First-principles data

rhombohedral Al$_7$P$_4$As$_3$ [#160]
functional: PBEsol
transverse acoustic velocity v$_T$ in polycrystalline form: 3.804 km s⁻¹
Debye temperature derived from elastic moduli: 453.7 K

trigonal Ti$_2$MoVN$_4$ [#156]
functional: PBEsol
transverse acoustic velocity v$_T$ in polycrystalline form: 5.579 km s⁻¹
Debye temperature derived from elastic moduli: 873.9 K

Ta3TiV2Cu2 [Pmm2]
functional: SevenNet-0 (machine-learned potential)
transverse acoustic velocity v$_T$ in polycrystalline form: 1.946 km s⁻¹
Debye temperature derived from elastic moduli: 262.4 K

Cs3RbTe4 [Pm]
functional: PET-OMAD-S (machine-learned potential)
transverse acoustic velocity v$_T$ in polycrystalline form: 1.318 km s⁻¹
Debye temperature derived from elastic moduli: 125.7 K

Ga2 S1 Se1 Te1 [Cm]
functional: PBEsol
transverse acoustic velocity v$_T$ in polycrystalline form: 1.945 km s⁻¹
Debye temperature derived from elastic moduli: 217.8 K

orthorhombic TaNb$_3$Au [#65]
functional: PET-OMat-S (machine-learned potential)
transverse acoustic velocity v$_T$ in polycrystalline form: 1.735 km s⁻¹
Debye temperature derived from elastic moduli: 222.6 K

Rb6Cl2I3Br [C2]
functional: MACE-MPA-0 (machine-learned potential)
transverse acoustic velocity v$_T$ in polycrystalline form: 1.358 km s⁻¹
Debye temperature derived from elastic moduli: 126.8 K

monoclinic MnCr$_3$Al$_2$B$_4$ [#8]
functional: PET-OMat-S (machine-learned potential)
transverse acoustic velocity v$_T$ in polycrystalline form: 5.059 km s⁻¹
Debye temperature derived from elastic moduli: 792.7 K

orthorhombic Al$_2$PAsO$_8$ [#65]
functional: PBEsol
transverse acoustic velocity v$_T$ in polycrystalline form: 5.882 km s⁻¹
Debye temperature derived from elastic moduli: 947.5 K

monoclinic Sr$_3$Ca$_3$Pt$_3$Ag$_2$Au [#5]
functional: SevenNet-0 (machine-learned potential)
transverse acoustic velocity v$_T$ in polycrystalline form: 1.545 km s⁻¹
Debye temperature derived from elastic moduli: 172.5 K

Ge1 Ru3 Si1 Zn1 [I4/mmm]
functional: PBEsol
transverse acoustic velocity v$_T$ in polycrystalline form: 2.951 km s⁻¹
Debye temperature derived from elastic moduli: 419.1 K

orthorhombic Ti$_3$Ni$_2$PdGe$_3$ [#38]
functional: PET-OMat-S (machine-learned potential)
transverse acoustic velocity v$_T$ in polycrystalline form: 3.017 km s⁻¹
Debye temperature derived from elastic moduli: 410.8 K

InGaS2Te [Cc]
functional: PBEsol
transverse acoustic velocity v$_T$ in polycrystalline form: 1.770 km s⁻¹
Debye temperature derived from elastic moduli: 191.9 K

orthorhombic Be$_2$Cd$_2$STe$_3$ [#25]
functional: HISS
transverse acoustic velocity v$_T$ in polycrystalline form: 2.178 km s⁻¹
Debye temperature derived from elastic moduli: 245.8 K

trigonal GeSn$_2$C$_3$ [#156]
functional: PBEsol
transverse acoustic velocity v$_T$ in polycrystalline form: 3.905 km s⁻¹
Debye temperature derived from elastic moduli: 526.5 K

monoclinic HgZn$_3$SSe$_3$ [#8]
functional: PBEsol
transverse acoustic velocity v$_T$ in polycrystalline form: 2.039 km s⁻¹
Debye temperature derived from elastic moduli: 239.5 K

Hf2SiGe3N8 [C2/m]
functional: PBEsol
transverse acoustic velocity v$_T$ in polycrystalline form: 4.048 km s⁻¹
Debye temperature derived from elastic moduli: 604.6 K

tetragonal Al$_8$NP$_7$ [#115]
functional: PBEsol
transverse acoustic velocity v$_T$ in polycrystalline form: 4.493 km s⁻¹
Debye temperature derived from elastic moduli: 559.9 K

orthorhombic B$_2$NP [#31]
functional: PBEsol
transverse acoustic velocity v$_T$ in polycrystalline form: 7.957 km s⁻¹
Debye temperature derived from elastic moduli: 1273 K

orthorhombic BaAu$_2$SnTe$_4$ [#23]
functional: GAM
remark: doubtful: it relaxed to a cell whose proportions differ from the given one's by over 8%
transverse acoustic velocity v$_T$ in polycrystalline form: 0.967 km s⁻¹
Debye temperature derived from elastic moduli: 94.31 K

cubic CuAu$_3$I$_4$ [#215]
functional: N12
transverse acoustic velocity v$_T$ in polycrystalline form: 1.052 km s⁻¹
Debye temperature derived from elastic moduli: 112.0 K

tetragonal Cu$_8$SnSi [#83]
functional: MACE-MPA-0 (machine-learned potential)
transverse acoustic velocity v$_T$ in polycrystalline form: 2.140 km s⁻¹
Debye temperature derived from elastic moduli: 305.7 K

orthorhombic BaSrMgP$_2$ [#36]
functional: PBEsol
transverse acoustic velocity v$_T$ in polycrystalline form: 2.737 km s⁻¹
Debye temperature derived from elastic moduli: 298.8 K

Cr1 Ir6 Ti1 [P4/mmm]
functional: PBEsol
transverse acoustic velocity v$_T$ in polycrystalline form: 3.411 km s⁻¹
Debye temperature derived from elastic moduli: 469.6 K

tetragonal scandium tantalate [#119]
functional: PBEsol
transverse acoustic velocity v$_T$ in polycrystalline form: 3.007 km s⁻¹
Debye temperature derived from elastic moduli: 427.9 K

monoclinic Ba$_3$Sr$_2$N$_2$S$_2$ [#8]
functional: SevenNet-0+D3(BJ) (machine-learned potential)
transverse acoustic velocity v$_T$ in polycrystalline form: 1.832 km s⁻¹
Debye temperature derived from elastic moduli: 199.1 K

monoclinic Ba$_2$SrCu$_6$Ga$_3$ [#12]
functional: MACE-MPA-0 (machine-learned potential)
transverse acoustic velocity v$_T$ in polycrystalline form: 1.961 km s⁻¹
Debye temperature derived from elastic moduli: 229.9 K

orthorhombic InAlP$_2$ [#25]
functional: PBEsol
transverse acoustic velocity v$_T$ in polycrystalline form: 3.198 km s⁻¹
Debye temperature derived from elastic moduli: 374.6 K

orthorhombic Ag$_7$AuSn$_2$Sb$_2$ [#42]
functional: PET-MAD-S 1.6 (machine-learned potential)
transverse acoustic velocity v$_T$ in polycrystalline form: 1.187 km s⁻¹
Debye temperature derived from elastic moduli: 145.6 K

tetragonal CoNiIr$_4$ [#123]
functional: PBEsol
transverse acoustic velocity v$_T$ in polycrystalline form: 3.157 km s⁻¹
Debye temperature derived from elastic moduli: 445.3 K

Br5CdClRbSb [P1]
functional: PET-OMat-S+D3(BJ) (machine-learned potential)
transverse acoustic velocity v$_T$ in polycrystalline form: 1.078 km s⁻¹
Debye temperature derived from elastic moduli: 109.2 K

orthorhombic La$_4$Pt$_2$Cu$_5$Ag [#42]
functional: PBEsol
transverse acoustic velocity v$_T$ in polycrystalline form: 1.345 km s⁻¹
Debye temperature derived from elastic moduli: 164.6 K